Calculated properties

Task: estimate the RPBE//r²SCAN+rVV10 result for the removal of one surface atom as SiBr(g) on 4H-SiC(000-1) (top C atoms each bonded to one H) after replacing 12.2 H/nm² with Br (0.98 nm² surface cell) (remark: not checked against measurements; a rebuilt layer, which a real surface needn't reach; an upper bound; on the hexagonally stacked one of this polytype's two terraces).
Answer: energy of removal at the most favourable site found, using surface ligands where any are needed 3.02 eV